formula  space group  system  functional  remark  result
Ta-N cleavage by F⁻(aq) in TaO(OH)2-NHTaO(OH)2 (oxidized Ta nitride surface, cluster model)  -  3 added explicit waters, c(etchant) = 1 mol/L, via initial addition of the new group to the metal  PBE0-D3(BJ)/SMD//B3LYP-D4  this method missed its lab check; the change with temperature is unreliable; the metal has fewer neighbors than in many solids, so may react far more easily than its film; the metal may hold too few waters; ωB97M-V's barriers on metals are below measured ones; forms with a further bridge, which can be much lower, were left out  log10 of the Eyring rate per bond in s⁻¹ (80 °C, 1 mol/L of etchant) 6.6
OH on an outer site of N in free-standing monolayer MoSi2N4  -  -  rev-vdW-DF2  not checked against measurements  formation energy when neutral (from O2 gas, H2 gas and N2 gas) -0.08 eV
interstitial oxygen close to the interface of o-HfO2(100) with amorphous SiO2  -  1.3 Å into the amorphous SiO2 from interface 1, bonded to 1 O + 1 Si at charge 0, bonded to 1 Hf + 1 Si at charge -2, Fermi level at the VBM of orthorhombic HfO2, against O2 molecules  DFT (r2SCAN)  one site in one model; not checked against measurements  formation energy (charge 0) 0.87 eV; formation energy (charge -1) 2.59 eV; formation energy (charge -2) 3.40 eV
NO adsorbed on the Co(0001) surface  -  -  rev-vdW-DF2  -  zero-point energy change on adsorption 0.06 eV; net Bader charge on the adsorbate -0.64 e; work function change on adsorption (one adsorbate per 0.85 nm²) 0.28 eV; highest harmonic wavenumber of the adsorbate 1446 cm-1
Si(111) whose top-layer Si atoms each carry one Br  -  etch step (*Si)2SiBr2 → the surface without it + SiBr2(g) (SiBr2 leaving; once the site has reacted with 1 HBr), 1.15 nm² supercell  transition-state theory on RPBE//r2SCAN+rVV10  r2SCAN+rVV10 missed its lab check on barriers; includes the strain of a crowded layer; other bonds change too  log10 of the rate constant of crossing the barrier in s⁻¹ (25 °C) 6.9; log10 of the rate constant of crossing the barrier in s⁻¹ (250 °C) 9.8; log10 of the rate constant of crossing the barrier in s⁻¹ (600 °C) 11.4
the gas-phase dissociative ionization e⁻ + Co(acac) → Co⁺ + acac + 2 e⁻  -  acac: acetylacetonato  CCSD(T)//ωB97X-D3(BJ)  not checked against measurements  thermochemical threshold energy at 0 K 11.49 eV
isolated iron atom on a free-standing hexagonal BN monolayer with a single nitrogen vacancy  -  -  HSE06+rVV10 on r2SCAN+rVV10 geometries  the same calculation in r2SCAN+rVV10 missed its lab check  binding energy (at its deepest site, against the free atom, positive if bound) 2.85 eV; energy relative to the free atom (at the transition state for passing through) 0.50 eV; energy relative to an adatom on the pristine sheet (at its deepest site) -2.86 eV; energy relative to an adatom on the pristine sheet (at the transition state for passing through) 0.49 eV
non-crystalline In–Ga–Zn oxide with [In]:[Ga]:[Zn] = 2:1:1  -  O atom (bonded to 3 In and 1 Ga; 3.55 Å from the defect) at interstitial H (charge -1; as H on metal; nearest metals In at 1.8 Å, In at 2.3 Å, Zn at 2.4 Å, Zn at 3.0 Å and Zn at 3.1 Å)  DFT (r2SCAN)  not checked against measurements; a learned potential made the glass; usually not the lowest form at this charge; without the cell's charged background, about 0.2 eV higher per unit of positive charge; with the core hole its sign may differ  initial-state O 1s binding-energy shift (relative to its element's mean in the defect-free film) 0.70 eV; initial-state O 1s binding-energy shift (relative to the same atom without the defect) 0.08 eV
thermal atomic layer deposition of Mo on the (110) face of molybdenum from bis(η6-ethylbenzene)molybdenum(0) and then H2O2  -  doses: 10 Pa for 2 s then 100 Pa for 10 s, with 5 s purges, PhEt: ethylbenzene  a mean-field microkinetic model on optB88-vdW//rev-vdW-DF2 (worse than guessing on published processes)  this model missed its lab check; the model has no sink for the precursor's carbon, so any that stays limits growth; saturation is unsure, as dense layers rebuild the surface; no growth of Mo, with solid MoO2 favoured; that may be false, as this functional puts deposition too far uphill; the lack of growth may be false, as a ligand can't leave in the model  net Mo growth per cycle (200 °C) 0.00 atoms/nm²; net Mo growth per cycle (300 °C) 0.00 atoms/nm²
an isolated pair of neutral V and Fe atoms  -  lowest electronic state found  scalar-relativistic r2SCAN  -  energy of the next electron configuration found above the lowest (0.8 Å apart) 0.46 eV; energy of the next electron configuration found above the lowest (0.9 Å apart) 0.41 eV; energy of the next electron configuration found above the lowest (1 Å apart) 0.28 eV; energy of the next electron configuration found above the lowest (1.1 Å apart) 0.03 eV; energy of the next electron configuration found above the lowest (1.2 Å apart) 0.12 eV; energy of the next electron configuration found above the lowest (1.3 Å apart) 0.01 eV
gas-phase dissociation TeMe(vinyl)⁻ (in loosely held pieces) → Te(vinyl)⁻ + CH3  -  -  ωB97M-V//ωB97X-D3(BJ)  not checked against measurements; the ion is at best metastable  dissociation energy at 0 K 0.11 eV
isolated P⁰–Ti⁰ atom pair  -  lowest-energy spin-unrestricted solution found  scalar-relativistic r2SCAN  -  expectation value of S² (1 Å apart) 3.76; expectation value of S² (1.1 Å apart) 3.76; expectation value of S² (1.2 Å apart) 1.32; expectation value of S² (1.3 Å apart) 3.76; expectation value of S² (1.4 Å apart) 3.76; expectation value of S² (1.5 Å apart) 3.77
a Si dangling bond (backed by two Si and one O) near the interface of Hf0.5Zr0.5O2/SiO2 on Si(001)  -  0.6 Å into the Si from interface 1, the upper (001) face of Si against SiO2, total charge 0, reaction: Si• + H2 → Si-H + H  RPBE  one path at one site in one model; the released atom ends up bonded, not free; the same calculation in HSE06 missed its lab check  energy of the initial state relative to the neutral dangling bond alone and H2 in the gas 0.39 eV; energy of the transition state relative to the neutral dangling bond alone and H2 in the gas 1.18 eV; energy of the final state relative to the neutral dangling bond alone and H2 in the gas 0.60 eV; reaction energy from separated reactants to separated products 1.26 eV
bare W(110)  -  HfCl4 adsorbed on a full inhibitor layer of 1-hexene (bound by BuCHCH2 → C6H11* + ½ H2; 3.4 per nm²), 1.48 nm² cell  r2SCAN+rVV10  not checked against measurements  molecular adsorption energy (negative if bound) -0.52 eV
amorphous In-Ga-Zn oxide (In:Ga:Zn = 1:1:2)  -  O atom (bonded to 1 Ga and 2 Zn at 1.85 to 1.97 Å), defect-free, quenched sample 1  HSE06 on r2SCAN geometries  such values missed their lab check; a learned potential made the glass; the sign means little, as η is near 1  quadrupole coupling C_Q of ¹⁷O -4.23 MHz
gas-phase reaction BBr3(py) → BBr3 + pyridine  -  py: pyridine  ωB97M(2)//PBE0-D3(BJ)  this method missed its lab check  bond dissociation enthalpy at 298 K 126.3 kJ/mol
Er-doped monoclinic HfO2 (P21/c) with Er on 6.25% of cation sites and charge-compensating vacancies on 1.56% of O sites  -  polar-phase (001) in-plane lattice, ε∥ = 0%, this phase in its lowest-energy epitaxial orientation, single quasirandom Hf30Er2O63 supercell  DFT-PBEsol  not checked against measurements  mean static permittivity (at fixed strain) 17.8; static permittivity normal to the film (at fixed strain, with its long axis along the film's normal and its twofold axis in the film's plane) 15.3; mean optical permittivity 4.90; lowest principal static permittivity (at fixed strain) 15.0; middle principal static permittivity (at fixed strain) 19.0; highest principal static permittivity (at fixed strain) 19.6
a free-standing (111) film of 5 cation layers cut from rhombohedral (R3) HfO2  -  indexed on a 5.1 × 5.1 × 5.1 Å cell, with 1 × (F⁻ added on the positive face and O replaced by F on the negative face) per 44 Å² cell  r2SCAN+rVV10  not checked against measurements; it may have no barrier to the lower form; only metastable  polar displacement in the film's middle as a share of the bulk's (along the bulk's direction) 91 %; polar displacement of the cations relative to the anions in the film's middle (in-plane magnitude) 0.092 Å; polar displacement of the cations relative to the anions in the film's middle (toward the positive face) 0.194 Å
gas-phase ligand exchange Rh(C2H4)2Cp + AlH3 → RhH(C2H4)2 + AlH2Cp  -  -  r2SCAN-D4//ωB97X-D3(BJ)  not checked against measurements  transition-state enthalpy at 298 K (relative to the separated reactants, singlet path, step 1 of 2) 5.4 kJ/mol
clean amorphous InGaZnO4 surface  -  surface Zn atom (bonded to 3 O; 1.4 Å below the adsorbate-free surface's top heavy atom) beside reacted H2O (split into OH (on Ga and In) and H (on O)), adsorption density 0.86 nm⁻²  HSE06 ΔSCF on r2SCAN+rVV10 geometries  its lab check passed, but had no case like this; one small patch, and a learned potential made the glass; its calibration, in a metal, may not carry over; other products may be lower  core-level Zn 2p3/2 binding energy (from the vacuum level of the adsorbate-free surface, calibrated to one measured line) 1028.37 eV
gaseous CrCl  -  -  PBE0-D3(BJ)  -  Cr-Cl distance (centre to ligand) 2.191 Å; intrinsic atomic orbital charge on the central Cr 0.60 e; Bader charge on the central Cr 0.69 e
isolated Si⁰–V⁰ atom pair  -  lowest potential curve found, separated-atom asymptote set to zero  scalar-relativistic Hartree-Fock  not checked against measurements  interaction energy (0.45 Å apart) 943.7 eV; interaction energy (0.5 Å apart) 702.8 eV; interaction energy (0.6 Å apart) 422.0 eV; interaction energy (0.7 Å apart) 272.0 eV; interaction energy (0.8 Å apart) 177.2 eV; interaction energy (0.9 Å apart) 112.1 eV
gaseous CF2ClI  -  name: chlorodifluoroiodomethane  ωB97M-V//ωB97X-D3(BJ)  -  I 5p share of the orbital emptied by vertical ionization 91 %; Cl 3p share of the orbital emptied by vertical ionization 8 %; root-mean-square radius of the orbital emptied by vertical ionization 1.7 Å
Pt(111)-supported Rh6 cluster  -  lowest-lying isomer found, unreacted with the support  r2SCAN+rVV10  this method missed its lab check; the program warned about an electronic state; its magnetic state differs between methods  energy per atom relative to the bulk metal 0.88 eV; binding energy per atom against free atoms (positive if bound) 4.90 eV; energy to split into adsorbed clusters of 4 and 2 atoms 1.25 eV; energy to split into adsorbed clusters of 3 and 3 atoms 1.13 eV
anatase cell of 8 TiO2 units with 2 of its Ti sites occupied by W and 1 left vacant  -  energetically preferred among sampled configurations, mechanically free, P2 structure, axes a ≤ b of the anatase parent cell  r2SCAN+rVV10  not checked against measurements; includes local shifts around the defects  mean polar displacement of Ti along a 0.029 Å; mean polar displacement of Ti along b 0.029 Å; mean polar displacement of Ti along c 0.000 Å
interstitial H in amorphous In-Ga-Sn oxide (In:Ga:Sn = 4:1:1)  -  155-atom sample no. 1  DFT (r2SCAN)  a learned potential made the glass; the activation energy is too high, to judge by measurements  long-range migration barrier from the deepest site (charge +1) 1.43 eV
interstitial F in amorphous In-Zn-O with an In/Zn atomic ratio of 5/1  -  EF at the CBM, referenced to ½F2  hybrid DFT (HSE06)  a learned potential made the glass; not checked against measurements  standard deviation over sites of the formation energy (charge -1) 0.28 eV
α-AlF3(01-12) with one added AlF3 unit  -  reaction Al(Me2amd)3* → Al(Me2amd)3(g) (Me2amd = N,N'-dimethylacetamidinate) at the added Al atom (originally bonded to 5 F), 1.92 nm² cell  rev-vdW-DF2//r2SCAN+rVV10  not checked against measurements; a state may be metastable  desorption energy of the etch product 2.88 eV
1,3-dimethylimidazol-2-ylidene adsorbed on TiN(111), with a full layer of O in the places of the next N, and H on one O in three  -  coverage 1.08 × 10¹⁴ cm⁻², molecular state  rev-vdW-DF2  not checked against measurements; the search probably missed a loosely bound state; an idealized termination; at best metastable, as a reacted form is lower in r2SCAN+rVV10; a bond of the surface opens  adsorption energy (negative if bound) 1.01 eV
a-TiO2 (4.1 OH/nm²)  -  reaction O-H* + MoO2Cl2 → O-MoO2Cl* + HCl at a full inhibitor layer of butanethiol (bound by BuSH + OH* → C4H9S* + H2O; 2.7 per nm²), less one molecule per cell,, 1.46 nm² slab cell, gas phase at 10 Pa  transition-state theory on HSE06-D3(BJ)//r2SCAN+rVV10  not checked against measurements; one patch of a glass that a learned potential made; with estimated vibrations  log10 of the rate constant of the reaction from the adsorbed state in s⁻¹ (400 °C) 5.3
Cr adatom on free-standing monolayer 2H-MoSe2  -  -  r2SCAN+rVV10  not checked against measurements  formation energy when neutral (from bcc Cr) 2.59 eV
β-gallia  C2/m, #12  tin at the gallium position, charge +1, on the Ga site with 6 O at 1.94 to 2.07 Å, atom: O with 2 Ga at 1.86 to 1.98 Å and 1 Sn at 2.03 Å, 2.0 Å from the defect  DFT (r2SCAN)  -  Bader charge of O (ground state) -1.29 e; change in the Bader charge of O (from the perfect crystal) 0.01 e